Computed values

Crystal & Case & Theory & Remark & Static electronic polarizability (α$_{xx}$ + α$_{yy}$ + α$_{zz}$)/3 [Å3] \\
\hline
gaseous AlF(OH)2 & name: fluorodihydroxoaluminium & ωB97M-V without VV10//ωB97X-D3(BJ) & not checked against measurements & 4.52 \\
gaseous Ni(iPr-amd) & name: (N,N'-diisopropylacetamidinato)nickel & ωB97M-V without VV10//ωB97X-D3(BJ) & not checked against measurements & 21.9 \\
gaseous WFCl3 & name: trichlorofluorotungsten & ωB97M-V without VV10//ωB97X-D3(BJ) & not checked against measurements & 12.7 \\
gaseous SeOF2 & name: difluorooxoselenium & ωB97M-V without VV10//ωB97X-D3(BJ) & not checked against measurements & 4.71 \\
gaseous SiH2ClI & name: chloroiodosilane & ωB97M-V without VV10//ωB97X-D3(BJ) & not checked against measurements & 11.1 \\
gaseous CuF & name: copper monofluoride & ωB97M-V without VV10//ωB97X-D3(BJ) & not checked against measurements & 3.27 \\
gaseous Fe(CO)4(NCMe) & name: (acetonitrile)tetracarbonyliron & ωB97M-V without VV10//ωB97X-D3(BJ) & not checked against measurements & 18.5 \\
gaseous Ir(allyl)(CO) & name: (allyl)(carbonyl)iridium & ωB97M-V without VV10//ωB97X-D3(BJ) & not checked against measurements & 13.4 \\
gaseous IrOI & name: iodooxoiridium & ωB97M-V without VV10//ωB97X-D3(BJ) & not checked against measurements; a ground state's spin is unsure; spin-contaminated & 11.8 \\
gaseous Rh(O2CH) & name: (formato)rhodium & ωB97M-V without VV10//ωB97X-D3(BJ) & not checked against measurements & 6.70 \\
gaseous CuH(dmap) & name: (1-dimethylamino-2-propoxo)hydridocopper & ωB97M-V without VV10//ωB97X-D3(BJ) & not checked against measurements & 15.6 \\
gaseous Ga(tBu)2 & name: bis(tert-butyl)gallium & ωB97M-V without VV10//ωB97X-D3(BJ) & not checked against measurements & 21.6 \\
gaseous SiHCl2I & name: dichloroiodosilane & ωB97M-V without VV10//ωB97X-D3(BJ) & not checked against measurements & 12.9 \\
gaseous AlH(vinyl) & name: hydrido(vinyl)aluminium & ωB97M-V without VV10//ωB97X-D3(BJ) & not checked against measurements & 9.94 \\
gaseous Pt(MeCp)Me & name: methyl(methylcyclopentadienyl)platinum & ωB97M-V without VV10//ωB97X-D3(BJ) & not checked against measurements; a ground state's spin is unsure & 18.0 \\
gaseous C2F3 & name: trifluorovinyl radical & ωB97M-V without VV10//ωB97X-D3(BJ) & not checked against measurements & 4.20 \\
gaseous SnCl3(OEt) & name: trichloro(ethoxo)tin & ωB97M-V without VV10//ωB97X-D3(BJ) & not checked against measurements & 15.8 \\
gaseous Ga(SiH3)2 & name: bis(silyl)gallium & ωB97M-V without VV10//ωB97X-D3(BJ) & not checked against measurements & 16.0 \\
gaseous WF3Cl3 & name: trichlorotrifluorotungsten & ωB97M-V without VV10//ωB97X-D3(BJ) & not checked against measurements & 14.1 \\
gaseous W(C2H4)(CO)4 & name: tetracarbonyl(ethylene)tungsten & ωB97M-V without VV10//ωB97X-D3(BJ) & not checked against measurements & 20.6 \\
gaseous OsH & name: osmium monohydride & ωB97M-V without VV10//ωB97X-D3(BJ) & not checked against measurements & 7.64 \\
gaseous TiMeCl3 & name: trichloro(methyl)titanium & ωB97M-V without VV10//ωB97X-D3(BJ) & not checked against measurements & 13.9 \\
gaseous Cu(C2H4) & name: (ethylene)copper & ωB97M-V without VV10//ωB97X-D3(BJ) & not checked against measurements & 11.9 \\
gaseous GaFBr2 & name: dibromofluorogallium & ωB97M-V without VV10//ωB97X-D3(BJ) & not checked against measurements & 10.3 \\
gaseous LaH3 & name: lanthanum trihydride & ωB97M-V without VV10//ωB97X-D3(BJ) & not checked against measurements & 9.23 \\
gaseous InOF & name: fluorooxoindium & ωB97M-V without VV10//ωB97X-D3(BJ) & not checked against measurements & 5.63 \\
gaseous Ru(CO)2(PF3) & name: dicarbonyl(trifluorophosphine)ruthenium & ωB97M-V without VV10//ωB97X-D3(BJ) & not checked against measurements & 14.0 \\
gaseous [AlMe2Cl]2 & name: chlorodimethylaluminium dimer & ωB97M-V without VV10//ωB97X-D3(BJ) & not checked against measurements & 18.9 \\
gaseous SiMe3(NiPr2) & name: (diisopropylamino)trimethylsilane & ωB97M-V without VV10//ωB97X-D3(BJ) & not checked against measurements & 21.5 \\
gaseous TiCl(NH2)2 & name: diamidochlorotitanium & ωB97M-V without VV10//ωB97X-D3(BJ) & not checked against measurements & 10.5 \\
gaseous Al(nBu)Cl2 & name: butyldichloroaluminium & ωB97M-V without VV10//ωB97X-D3(BJ) & not checked against measurements & 14.9 \\
gaseous Zn(SH)2 & name: bis(sulfanyl)zinc & ωB97M-V without VV10//ωB97X-D3(BJ) & not checked against measurements & 10.5 \\